| Crystal | Case | Method | Remark | log10 of the back-reaction rate constant in s⁻¹ at 250 °C |
|---|---|---|---|---|
| TiN(111) surface with 1 ML of F at the lattice positions of the next N layer | reaction F* + MoO2Cl2 → MoO2FCl2* (bound by one of its O in the place of that F), lateral cell area 0.93 nm², under 10 Pa of gas | transition-state theory on r2SCAN+rVV10 | this method missed its lab check on sticking probabilities; a higher saddle may lie on the way; other bonds change too; the saddle may be that of another motion | 4.5 |